{"compound": "InGaZnO4 in a low-density amorphous state at 5.24 g/cm³", "system": "O atom (bonded to 1 Ga and 2 Zn at 1.82 to 1.99 Å), melt-quench model no. 5, without defects", "method": "r2SCAN with semicore states", "remark": "such values missed their lab check; a learned potential made the glass", "quadrupole coupling C_Q of ¹⁷O [MHz]": 4.59}
{"compound": "dipolar dissociation (DD) channel e⁻ + GaBr2I → I⁻ + [GaBr2]⁺ + e⁻ (gas phase)", "method": "ωB97M-V//ωB97X-D3(BJ)", "remark": "not checked against measurements", "thermochemical threshold energy at 0 K [eV]": 7.64}
{"compound": "a-Al2O3 with a surface OH coverage of 7.2 per nm²", "system": "reaction O-H* + Mo(PhEt)2 → O-Mo(PhEt)(PhEt·H)* (Mo(PhEt)2 = bis(ethylbenzene)molybdenum) at a full inhibitor layer of acetic acid (bound by AcOH + OH* → C2H3O2* + H2O; 5.4 per nm²), surface cell area 1.11 nm²", "method": "rev-vdW-DF2//r2SCAN+rVV10", "remark": "not checked against measurements; a spectator ligand has slipped on or left its metal; one patch of a glass that a learned potential made; the reference layer relaxed to a lower form; the slab has a lower form", "reaction energy (from the separated reactants to the adsorbed products) [eV]": 2.60}
{"compound": "a-GaZnO (Ga:Zn = 1:2)", "system": "Zn atom (neighbours O at 1.91, 1.97, 1.97 and 2.02 Å; nearest metal Zn at 2.74 Å; 4.38 Å from the defect) at an O vacancy (charge +1; the missing O was bonded to 2 Ga and 1 Zn; nearest metals Ga at 1.7 Å, Ga at 1.7 Å, Zn at 2.2 Å, Zn at 2.7 Å and Zn at 3.6 Å)", "method": "HSE06 on r2SCAN geometries", "remark": "a learned potential made the glass; this form is never the stable one in HSE06", "net s spin on the atom (in its PAW sphere) [electrons]": 0.001, "net p spin on the atom (in its PAW sphere) [electrons]": 0.002, "net d spin on the atom (in its PAW sphere) [electrons]": 0.002}
{"compound": "interstitial O2 in an amorphous In–Ga–Zn oxide with atomic ratio In:Ga:Zn = 5:1:3", "system": "at a site beside a void where it rests at charge -1 as a superoxide ion, with O bonded to In at 2.46 Å, and O bonded to Zn at 2.09 Å, Zn at 2.16 Å", "method": "HSE06 (relaxed in HSE06)", "remark": "a learned potential made the glass; not checked against measurements, and a related check on crystals missed; one site in one model", "transition level below conduction band (-1/-2) [eV]": 0.31}
{"compound": "OH-terminated amorphous SiO2 (4.1 OH/nm²)", "system": "reaction O-SiH2(NHtBu)* + H2O → O-SiH2(OH)* + tBuNH2 (co-reactant's ligand exchange; following O-H* + SiH2(NHtBu)2 → O-SiH2(NHtBu)* + tBuNH2; the grafted Si is bonded to one O of the surface), 1.45 nm² supercell", "method": "transition-state theory on ωB97M-V//r2SCAN+rVV10", "remark": "r2SCAN+rVV10 missed its lab check on barriers; a higher saddle may lie on the way; one patch of a glass that a learned potential made", "log10 of the rate constant of crossing the barrier in s⁻¹ (from the adsorbed state, 300 °C)": 11.3, "log10 of the rate constant of crossing the barrier in s⁻¹ (from the adsorbed state, 400 °C)": 11.6}
{"compound": "gaseous SiH2=NH⁺", "system": "doublet, cation of: silanimine", "method": "ωB97X-D3(BJ)", "Si-H bond length [Å]": 1.466, "Si-N distance [Å]": 1.615, "N-H bond length [Å]": 1.012}
{"compound": "amorphous 2:3:1 indium-gallium-zinc oxide", "system": "Ga atom (bonded to 4 O; 3.21 Å from the defect) at interstitial H (charge -1; as a hydroxyl; nearest metals Ga at 2.5 Å, In at 2.5 Å, Ga at 2.6 Å, Ga at 3.0 Å and Ga at 3.0 Å)", "method": "HSE06 on r2SCAN geometries", "remark": "such values missed their lab check; a learned potential made the glass; it may ionize in a larger cell; metals trap two of the electrons, and in HSE06 such forms are almost never as stable as charge +1", "quadrupole coupling C_Q of ⁷¹Ga [MHz]": 10.3}
{"compound": "gaseous ReI⁻", "system": "sextet, anion of: rhenium monoiodide", "method": "ωB97X-D3(BJ)", "Hirshfeld charge on the Re atom [e]": -0.50, "Hirshfeld charge on the I atom [e]": -0.50, "Hirshfeld spin population on the Re atom": 4.80, "Hirshfeld spin population on the I atom": 0.20}
{"compound": "(100) LiF", "system": "reaction Li* + NMe3(g) → Li(NMe3)* at a top Li atom (originally bonded to 5 F), 1.18 nm² supercell", "method": "RPBE//r2SCAN+rVV10", "remark": "not checked against measurements", "reaction energy of the ligand's uptake [eV]": 0.11}
{"compound": "N occupying the oxygen site in amorphous 4:1:1 In-Ga-Zn oxide", "system": "O site, d(In–O) = 2.11, 2.11, 2.11 Å in the defect-free cell", "method": "HSE06 (relaxed in HSE06)", "remark": "a learned potential made the glass; not checked against measurements, and a related check on crystals missed; the RPA puts such levels lower in energy; one site in one model; may include the glass's own relaxation", "transition level below conduction band (+1/-1) [eV]": 0.93}
{"compound": "replacement of H2O in [AgI(H2O)] by I⁻ to form [AgI2]⁻ in aqueous solution", "method": "DLPNO-CCSD(T)/CBS//B3LYP-D4 plus ωB97M-V/SMD solvation with no outer waters", "remark": "the same calculation in ωB97M-V/SMD missed its lab check; the method's mean absolute error on like measurements is 9.5 log units", "log10 of the binding constant at 25 °C": 10.8}
{"compound": "zinc blende boron monophosphide", "system": "interstitial aluminum, 1×10²⁰ cm⁻³ of defects in the +3 charge state, neglecting phonon-carrier scattering", "method": "PBEsol (partly with r2SCAN force constants) + T-matrix and Boltzmann transport", "remark": "the same calculation in r2SCAN missed its lab check on dopants that give free carriers; from a small supercell, whose images affect the defect strongly", "reduction of the lattice thermal conductivity at 300 K [%]": 51, "added thermal resistivity at 300 K [m K/kW]": 2.1}
{"compound": "cubic boron nitride", "system": "interstitial hydrogen, defect charge +1, carrier-phonon scattering not included", "method": "PBEsol (partly with r2SCAN force constants) + T-matrix and Boltzmann transport", "remark": "the same calculation in r2SCAN missed its lab check on dopants that give free carriers; the defect's scattering is probably a little low; from a small supercell, whose images affect the defect strongly; rough, as an atom is too loosely held to be harmonic", "threshold defect concentration (lowering the lattice thermal conductivity at 300 K by 10%) [cm⁻³]": 7.6e+18, "threshold defect concentration (lowering the lattice thermal conductivity at 300 K by 50%) [cm⁻³]": 1.2e+20}
{"compound": "RuO* + * → Ru* + O* on Al-terminated RuAl(100), with * a surface site", "method": "RPBE//rev-vdW-DF2", "remark": "the program warned about an electronic state", "activation barrier from the adsorbed reactant [eV]": 0.53}
{"compound": "wolfram", "space_group": "Im-3m", "system": "uniaxial tension along [100] superimposed on a constant hydrostatic pressure of 4 GPa, other stress components relaxed, stress and strain relative to the hydrostatic state", "method": "r2SCAN", "transverse strain (perpendicular to the load and to [010], at 1% tensile strain) [%]": -0.3, "transverse strain (perpendicular to the load and to [010], at 2.5% tensile strain) [%]": -0.7, "transverse strain (perpendicular to the load and to [010], at 5% tensile strain) [%]": -1.3, "transverse strain (perpendicular to the load and to [010], at 7.5% tensile strain) [%]": -2.0, "transverse strain (perpendicular to the load and to [010], at 10% tensile strain) [%]": -2.8, "transverse strain (perpendicular to the load and to [010], at 12.5% tensile strain) [%]": -3.6}
{"compound": "LaPd2Al2", "space_group": "P4/nmm", "system": "r2SCAN structure", "method": "LAK", "ballistic conductance per area (across the (001) plane) [×10¹⁵ S/m²]": 0.270, "ballistic conductance per area (across the (100) plane) [×10¹⁵ S/m²]": 0.722, "ballistic conductance per area (across the (110) plane) [×10¹⁵ S/m²]": 0.690, "ballistic conductance per area (across the (101) plane) [×10¹⁵ S/m²]": 0.674, "ballistic conductance per area (across the (111) plane) [×10¹⁵ S/m²]": 0.664}
{"compound": "gaseous IrO2⁺", "system": "cation of: iridium dioxide", "method": "ωB97M-V//ωB97X-D3(BJ)", "ground-state spin multiplicity": 1}
{"compound": "HfO2/SiO2 on Si(001) (model 2)", "system": "O atom (bonded to 2 Si at 1.62 to 1.64 Å with an angle of 142°; 0.2 Å into the amorphous HfO2 from the SiO2/HfO2 interface nearest the channel's lower face) in a stack", "method": "HSE06 ΔSCF", "remark": "atoms' shifts narrowly missed their lab check; one small model of the interface; includes this model's interface dipole", "core-level O 1s binding-energy shift (relative to the mean line inside the amorphous SiO2 on the channel's upper face) [eV]": -0.40}
{"compound": "single Na atom on free-standing monolayer 1H-WS2 with a V_WS6 vacancy complex (one W and its six S neighbours missing)", "method": "RPBE on r2SCAN+rVV10 geometries", "remark": "the same calculation in r2SCAN+rVV10 missed its lab check; the empty opening is metastable", "binding energy (at its deepest site, against the free atom, positive if bound) [eV]": 2.78, "energy relative to an adatom on the pristine sheet (at its deepest site) [eV]": -2.37}
{"compound": "cadmium–hafnium neutral-atom pair in isolation", "system": "lowest of the calculated electronic states", "method": "scalar-relativistic r2SCAN", "energy of the next electron configuration found above the lowest (1 Å apart) [eV]": 0.63, "energy of the next electron configuration found above the lowest (1.1 Å apart) [eV]": 0.32, "energy of the next electron configuration found above the lowest (1.2 Å apart) [eV]": 0.01, "energy of the next electron configuration found above the lowest (1.3 Å apart) [eV]": 0.29, "energy of the next electron configuration found above the lowest (1.4 Å apart) [eV]": 0.41, "energy of the next electron configuration found above the lowest (1.5 Å apart) [eV]": 0.41}
{"compound": "ordered Si0.5Ge0.5", "space_group": "F-43m", "system": "Si knock-on, [-1 -0.72 0.65] recoil in a 144-atom cell at 0 K, 4-fold Ge coordination, launched 11° from the vector to a bonded neighbour, initial line of flight passing 0.5 Å from the Ge atom 2.4 Å ahead", "method": "r2SCAN molecular dynamics", "greatest kinetic energy of any other atom (after a recoil of 6.91 eV) [eV]": 3.3, "greatest kinetic energy of any other atom (after a recoil of 8.29 eV) [eV]": 4.1, "greatest kinetic energy of any other atom (after a recoil of 9.95 eV) [eV]": 5.0, "greatest kinetic energy of any other atom (after a recoil of 11.9 eV) [eV]": 6.1, "greatest kinetic energy of any other atom (after a recoil of 14.3 eV) [eV]": 7.5, "greatest kinetic energy of any other atom (after a recoil of 17.2 eV) [eV]": 9.3}
{"compound": "diamond cubic elemental silicon", "system": "substitutional boron atom, defect with full tetrahedral symmetry, q = -1", "method": "HSE06 at r2SCAN's lattice", "mean distance from B to 4 Si neighbours (for the defect's B, 64-site cell, one k-point) [Å]": 2.093}
{"compound": "gas-phase reaction Ti(NMe2)3(OiPr) → Ti(NMe2)3 + OiPr", "method": "a collision-limit estimate on r2SCAN-D4//PBE0-D3(BJ)", "remark": "not checked against measurements", "log10 of an upper bound on the high-pressure rate constant in s⁻¹ (200 °C)": -29.5, "log10 of an upper bound on the high-pressure rate constant in s⁻¹ (300 °C)": -20.9, "log10 of an upper bound on the high-pressure rate constant in s⁻¹ (400 °C)": -14.9}